First-principles data

At the GGA-PBEsol level, Sr₂MgNiIn₆ (P3̄m1) shows a K0 of 46 GPa. At the rSCAN level, tetragonal strontium stannate shows a formation energy per atom of -2.5 eV atom⁻¹. According to BEEF-vdW, the (11-20) surface of Ba2ZnAl (R3m) (8.9 Å film) has a theoretical bandgap energy of 0.0 eV. According to HSE, Ga at the Zn position (Ga(Zn)) in Sc₂RuZn₄ (P4/nmm) (1-in-16 replacement) has an electronic density of states near the Fermi level (within about 0.4 eV) of 0.216 states/eV per atom. According to r²SCAN, Cd at the Ag position (Cd(Ag)) in W₄Ag (I4/m) (1-in-5 replacement) has an energy of substitution of -0.3 eV. According to HSE, Rb at the Sr position (Rb(Sr)) in Sr₂CoTaO₆ (Fm3̄m) (1-in-8 replacement) (remark: doubtful: the cells may be in different spin or electronic states, so their differences needn't come from the stated change) has a theoretical maximum gap around the Fermi energy of 0.972 eV, a theoretical energy gap between occupied and unoccupied states of 0.000 eV, a total magnetic moment per cell of 7 μ_B and a highest spin moment of any atom of 2.027 μ_B. At the GGA-PBEsol level, a slab cut parallel to the (010) plane of Ca₆Pt₅Ag (~7 Å slab cut parallel to {110} of the cubic parent structure, with Mg occupying the outermost Ca sites) (remark: doubtful) shows a vacuum work function of 4.4 eV. At the HSE level, Si at the As position (Si(As)) in LiSeAsS (Cm) (1-in-8 replacement) (remark: doubtful: it includes the strain energy of another functional's geometry) shows an energy of substitution of -0.1 eV. According to MACE-MPA-0 (machine-learned potential), a (110)-oriented Ca₅Ag₄Zn surface (P4/mmm) (10.3 Å thick film) has an E_surf of 0.5 J/m^2. According to vdW-DF-cx, a (001)-oriented Ir₂Ni surface (I4/mmm) (10.8 Å thick film) has an E_surf of 3.8 J/m^2. At the WC level, a neutral vacancy on the At sublattice (V(At)) in Ca₂SbAt (R3̄m) (simulation box of 28 atoms) (remark: doubtful: the moment doesn't fit the electron count, so bands are partly filled on this k-mesh) shows a total magnetic moment per cell of 0.750 μ_B and a highest spin moment of any atom of 0.008 μ_B. According to BEEF-vdW, a (010)-oriented PbCdOCl₂ surface (P2₁/c) (12.0 Å thick film) has an E_vac − E_CBM of 3.8 eV. At the BEEF-vdW level, Ba₂SrIn (P4/mmm) shows an electronic density of states near the Fermi level (within about 0.4 eV) of 1.132 states/eV per atom. At the TASK level, In₂AlPAs₂ (P3̄m1) shows an electronic density of states near the Fermi level (within about 0.4 eV) of 0.374 states/eV per atom. At the rev-vdW-DF2 level, a neutral vacancy on the C sublattice (V(C)) (site 1 of 5) in Hf₂Zr₂MoC₅ (R3m) (30 atoms per supercell, pure elements as reference) (remark: doubtful: it includes the strain energy of another functional's geometry) shows a ΔEf of 1.3 eV. At the MS0 level, SnGe₅ (P2₁/m) shows an electronic density of states near the Fermi level (within about 0.4 eV) of 0.044 states/eV per atom.